[rev-vdW-DF2] SiHCl₃ on Ru(0001) (remark: some starts fell apart, so it may be short-lived): minimum adsorbate–surface Cl–Ru distance = 2.68 Å, Cl–Si bond length in the adsorbate = 2.06 Å, Si–H bond length in the adsorbate = 1.48 Å
[RPBE] Cl₂ on an initially clean (110) surface of RuAl, coverage 1.00 per nm², reacted: split into 2 × Cl (on Al and Ru), 1 Cl-Cl bond opened: shortest Cl-Ru bond length between adsorbate and surface = 2.52 Å